Within r2SCAN meta-GGA, the (110) surface of TiNiGe half-Heusler (thickness t = 7.9 Å) is found to have a theoretical bandgap of 0.17 eV.
Within r2SCAN meta-GGA, Ge_{Sb} in Ni6SiSb (space group P4/mmm) (1 in every 4 substituted) is found to have a substitution energy E_sub of -0.69 eV.
Within HSEsol, a thin (100)-oriented layer of Ti-Pt-In compound Ti2Pt2In (with a thickness of about 7 Å, orientation given in the ordered crystal's own axes) is found to have a work function φ of 4.19 eV.
lanthanum zinc tin germanide (La2Zn4SnGe3) (space group P-4m2) was studied in AM05, where its DOS within ~0.4 eV of E_F equals 0.405 states/eV per atom.
Within HISS, the (010) surface of Sc-Ag-Ga compound Sc3Ag2Ga4 (space group C2/m) (thickness t = 8.8 Å) is found to have a DOS within ~0.2 eV of E_F of 0.270 states/eV per atom.
The (100) surface of titanium palladium silicide (Ti2PdSi2) (space group P4/mbm) (thickness t = 9.3 Å) was studied in r2SCAN meta-GGA, where its mean nearest-neighbour (NN) spacing equals 2.457 Å, its extent of the slab's atomic coordinates along the surface normal equals 8.128 Å and its min. internuclear distance equals 2.309 Å.
Within SevenNet-l3i5 (machine-learned potential), NbTaMo7 (space group Fmm2) is found to have a bulk elastic modulus of 248 GPa.
Within r2SCAN meta-GGA, zinc iron selenide (Zn25Fe2Se27) (space group I-4m2) (middle pair) is found to have a shortest Fe···Fe pair distance d_min of 5.643 Å.
Na4MgSi2Se6 (space group C2) was studied in DFT (PBEsol), where its formation energy equals -0.95 eV per atom.
Within HSE06 hybrid DFT, zirconium iron boride (ZrFe3B2) (space group P6/mmm) is found to have a DOS within ~0.4 eV of E_F of 0.407 states/eV per atom, a spin polarisation of the electronic states near the Fermi level of 12.86 % and a maximum site-projected spin moment of 2.688 μ_B.
Within OFR2, Cl_{N} in zinc blende GaN (1 in every 16 substituted) (remark: doubtful: it includes the strain energy of another functional's geometry) is found to have a substitution energy E_sub of 4.42 eV.
Ru2Ni2Cu (space group I4/mmm) was studied in DFT (PBEsol), where its formation energy equals 0.08 eV per atom.